Calculated properties

With PET-OMAD-S (machine-learned potential), we obtain for neutral tin on the germanium site (next to 1 Ge and 3 Sn) in SnGe3 in P6_3mc (32-atom simulation cell, Ge-rich chemical potentials) a formation energy of 0.16 eV.
With LDA, we obtain for a neutral hydrogen interstitial defect in Ir4In5Ga3 in P-43m (supercell size: 48 atoms, reference: pure elements) (remark: doubtful: it includes the strain energy of another functional's geometry) a formation energy of -0.24 eV.
Calculations on neutral tellurium on the platinum site in maslovite (PtBiTe) (supercell size: 24 atoms, reference: pure elements) with PET-OMAD-S (machine-learned potential) yield a formation energy of 2.19 eV.
Calculations on a neutral antimony vacancy (next to 1 Ga and 3 In) in In2GaSb3 in P3m1 (supercell size: 24 atoms, reference: pure elements) with vdW-DF-C09 (remark: doubtful: it includes the strain energy of another functional's geometry) yield a formation energy of 1.96 eV.
With MACE-MPA-0+D3(BJ) (machine-learned potential), we obtain for a neutral C vacancy (next to 4 Zr) in ZrSiC2 in P3m1 (32-atom cell, from the pure elements) a formation energy of -0.01 eV.
Calculations on a neutral nitrogen vacancy in VWN2 in Imm2 (supercell size: 32 atoms, reference: pure elements) with PBEsol yield a formation energy of 2.46 eV.
With PBE, we obtain for a neutral silicon vacancy (site 3 of 3) in Pd2Ni2GeSi3 in Pm (supercell size: 32 atoms, reference: pure elements) a formation energy of 1.08 eV.
With PBE+rVV10L, we obtain for a neutral tungsten vacancy in WMoO6 in P4cc (supercell size: 32 atoms, reference: pure elements) (remark: doubtful: it includes the strain energy of another functional's geometry) a formation energy of 17.80 eV.